First-principles data

crystal & space group & case & theory & remark & result \\
\hline
gas-phase dissociation SnCp⁻ (rearranged) → Sn + Cp⁻ & - & - & ωB97M-V//ωB97X-D3(BJ) & not checked against measurements; an atom's spin-orbit lowering may be too small & dissociation energy at 0 K 1.34 eV \\
a free-standing (111) film of 5 cation layers cut from non-polar orthorhombic (Pbcn) ZrO2 & - & indexed on a 5.0 × 5.6 × 5.2 Å cell, bare & PBEsol on r²SCAN+rVV10 geometries & not checked against measurements; the Pbcn crystal isn't quite a minimum; it may have no barrier to the lower form; only metastable & surface energy (mean of both faces) 1.24 J/m²; energy relative to the bulk monoclinic (P21/c) phase 532.8 meV per cation; magnitude of the difference between its faces' vacuum levels 0.00 eV \\
gas-phase reaction Cd(NEtMe)2 → CdH(NEtMe) + MeN=CHMe & - & - & CCSD(T)//PBE0-D3(BJ) & not checked against measurements & activation enthalpy at 298 K (one step) 168.9 kJ/mol \\
Ni(EtCp)2 adsorbed on Ni/Si-terminated NiSi(111) precovered with 2.6 Si per nm² & - & 1.54 nm² cell & rev-vdW-DF2 & - & net Bader charge on the adsorbate -1.00 e; work function change on adsorption -0.57 eV; highest harmonic wavenumber of the adsorbate 3149 cm-1 \\
amorphous-phase InGaZnO4 & - & O atom (bonded to 2 Ga and 2 Zn; to 1 Ga and 2 Zn without the defect; 2.61 Å from the defect) at an O vacancy holding one H (charge +1; as H on metal; the missing O was bonded to 2 Ga and 2 Zn; nearest metals Zn at 1.7 Å, Ga at 1.7 Å, Ga at 2.3 Å, Zn at 2.6 Å and Zn at 3.6 Å) & DFT-r2SCAN & such values missed their lab check; a learned potential made the glass & quadrupole coupling C_Q of ¹⁷O 3.69 MHz; field-gradient asymmetry η 0.69 \\
iridium & Fm-3m & unsupported (100) film with a thickness of 0.77 nm, made, 4 atomic layers, with 6.7 Cl atoms/nm² adsorbed in an ordered layer on the top face, 300 K, current along [011] & DFT-r2SCAN & not checked against measurements & ballistic conductance per width 13.7 G₀/nm; ballistic conductance per cross-sectional area 1.38 ×10¹⁵ S/m²; ratio to the bulk's ballistic conductance per area 0.689; ratio to the bulk's conductivity (at the same constant relaxation time) 0.398; ratio to the clean film's ballistic conductance (along the same crystal direction) 0.622 \\
exchange reaction HfF4(g) + Si2H6(g) → HfHF3(g) + SiH3SiH2F(g) & - & - & ωB97X-D3(BJ) & - & activation entropy at 298 K and 1 bar (from separated reactants, singlet path) -157.4 J/(mol K); zero-point contribution to the activation enthalpy (from separated reactants, singlet path) 7.3 kJ/mol \\
alpha-quartz silicon dioxide & - & arsenic-for-oxygen substitution, net spin 0 μB at charge +3 and 1 μB at charge +2 & DFT-HSE06 & it has rearranged away from the named sites; an unsure charge correction; a lower state was found; such values missed their lab check & emission width at 0 K (electron capture at charge +3) 0.60 eV \\
H2(ads) → 2 H(ads) on mixed-terminated (Si/Ti) Ti5Si3(0001) & - & - & harmonic transition-state theory on RPBE//rev-vdW-DF2 & the program warned about an electronic state; its magnetic state may differ from rev-vdW-DF2's; the saddle is mainly another motion than the bond's breaking & log10 of the forward rate constant in s⁻¹ (200 °C) 11.4; log10 of the forward rate constant in s⁻¹ (300 °C) 11.6; log10 of the forward rate constant in s⁻¹ (400 °C) 11.7 \\
S substituting for Sc at the Σ11 (113)[1-10] symmetric tilt grain boundary in L12 Al3Sc & - & 1.81 solute atoms per nm² & LAK + Landauer transport & the same calculation in r2SCAN missed its lab check on pure metals' clean boundaries; may not be converged & specific resistance added to the clean boundary's 0.21 fΩ m²; specific resistance 1.98 fΩ m²; mean electron reflection probability 53.1 %; Landauer conductance per area 0.2680 ×10¹⁵ S/m² \\
gas-phase reaction GeMe3(NHMe) → GeMe3 + NHMe & - & - & r²SCAN-D4//PBE0-D3(BJ) & not checked against measurements & bond dissociation enthalpy at 298 K 313.3 kJ/mol \\
gas-phase reaction AlHI2 → AlI2 + H & - & - & CCSD(T)//PBE0-D3(BJ) & not checked against measurements & reaction enthalpy at 298 K 336.8 kJ/mol \\
an isolated pair of neutral P and Lu atoms & - & lowest electronic state found, relative to the separate atoms & scalar-relativistic CCSD(T) & not checked against measurements & interaction energy (0.45 Å apart) 2088.9 eV; interaction energy (0.5 Å apart) 1506.5 eV; interaction energy (0.6 Å apart) 818.7 eV; interaction energy (0.7 Å apart) 480.5 eV; interaction energy (0.8 Å apart) 298.4 eV; interaction energy (0.9 Å apart) 189.7 eV \\
Cu monomer on Ru(0001) with a quarter of the first-layer atoms replaced by Co & - & - & r²SCAN+rVV10 & not checked against measurements; the added element's arrangement is assumed & hopping diffusion barrier in the easiest direction 0.129 eV \\
an O vacancy in amorphous Ga-Zn oxide (Ga:Zn = 1:2) & - & mean over 8 sites with 1 Ga + 3 Zn around the O site & DFT-HSE06 & a learned potential made the glass; not checked against measurements & lowest single-hop barrier (charge +2, the vacancy moves) 0.69 eV \\
surface reaction MoF2(a) → MoF(a) + F(a) on the Si termination of hexagonal MoSi2(10-11) & - & - & harmonic transition-state theory on rev-vdW-DF2 & this method missed its lab check on barriers; the saddle has no imaginary mode on a rigid slab; the surface itself rearranges; the saddle is mainly another motion than the bond's breaking & log10 of the forward rate constant in s⁻¹ (200 °C) 8.3; log10 of the forward rate constant in s⁻¹ (300 °C) 9.1; log10 of the forward rate constant in s⁻¹ (400 °C) 9.6; log10 of the backward rate constant in s⁻¹ (300 °C, per site at unit coverages) 4.5 \\
4H-SiC & P63mc & interstitial Ca, in the lowest form on its migration path & DFT-r2SCAN & a rival form or path lies close; not checked against measurements & lowest principal value of the elastic dipole (positive if it expands the crystal) (charge +2, Fermi level at the valence band top) 19.1 eV; middle principal value of the elastic dipole (positive if it expands the crystal) (charge +2, Fermi level at the valence band top) 32.9 eV; highest principal value of the elastic dipole (positive if it expands the crystal) (charge +2, Fermi level at the valence band top) 32.9 eV \\
rhodium metal & Fm-3m & Rh-site In impurity at the 60° dislocation (b = 1/2⟨110⟩), Burgers vector 1/2⟨110⟩, line along ⟨110⟩, glide plane (111), one defect per 8.0 Å of line & DFT-PBEsol & - & distance from In to its nearest atom (at the core) 2.65 Å; Löwdin charge of In (at the core) -0.62 e; distance of its best site from the core's centre 3.0 Å; excess Voronoi volume of its best site in the clean core 7.3 % \\
β-Si3N4(0001) with 6.0 OH and 6.0 NH per nm² & - & reaction EtOH → OEt* + H* (by O-H scission, opening one of the surface's Si-N bonds; EtOH = ethanol), 1.50 nm² cell, gas at 10 Pa & transition-state theory on optB88-vdW//r²SCAN+rVV10 & r2SCAN+rVV10 missed its lab check on sticking probabilities; the slab has a lower form; with estimated vibrations & log10 of the rate constant of the reaction from the adsorbed state in s⁻¹ (250 °C) -8.6 \\
amorphous In-Ga oxide (In:Ga = 1:1) & - & O atom (bonded to 2 In and 1 Ga; 2.73 Å from the defect) at an O vacancy holding one H (charge -1; as H on metal; the missing O was bonded to 4 In; nearest metals In at 2.1 Å, In at 2.3 Å, In at 2.3 Å, In at 2.6 Å and Ga at 3.1 Å) & DFT-r2SCAN & not checked against measurements; a learned potential made the glass; it may ionize in a larger cell; metals trap two of the electrons, and in HSE06 such forms are almost never as stable as charge +1; without the cell's charged background, about 0.2 eV higher per unit of positive charge; with the core hole its sign may differ & initial-state O 1s binding-energy shift (relative to its element's mean in the defect-free film) -0.36 eV; initial-state O 1s binding-energy shift (relative to the same atom without the defect) 0.05 eV \\
amorphous HfO2 with 6.7 OH per nm² & - & reaction Ti(NMe2)4 → Ti(NMe2)3* + NMe2* (Ti(NMe2)4 = tetrakis(dimethylamido)titanium), 1.19 nm² cell, gas at 10 Pa & transition-state theory on r²SCAN+rVV10 & this method missed its lab check on sticking probabilities; a lower path may exist; includes a rearrangement of the surface; one patch of a glass that a learned potential made; with estimated vibrations & log10 of the prefactor of the reaction from the adsorbed state in s⁻¹ (250 °C) 12.6; log10 of the rate constant of the reaction from the adsorbed state in s⁻¹ (250 °C) 2.4 \\
gaseous In(NCO)3 & - & name: tris(isocyanato)indium & ωB97M-V//ωB97X-D3(BJ) & - & N 2p share of the orbital emptied by vertical ionization 60 %; O 2p share of the orbital emptied by vertical ionization 35 %; root-mean-square radius of the orbital emptied by vertical ionization 2.3 Å \\
NO adsorbate on the clean (110) surface of tantalum & - & coverage 0.81 per nm², intact & r²SCAN+rVV10 & this method missed its lab check; at best metastable, as a reacted form is lower in r2SCAN+rVV10 & adsorption energy (negative if bound) -5.25 eV \\
N on O's site in amorphous In-Zn oxide (In:Zn = 5:1) & - & at an O site originally bonded to In at 2.06 Å, In at 2.13 Å, In at 2.24 Å, Fermi level at the conduction band minimum, against ½N2 and ½O2 & HISS & a learned potential made the glass; not checked against measurements, and a related check on crystals missed; a single hole may be bound too weakly; one site in one model & formation energy (charge 0) 4.48 eV \\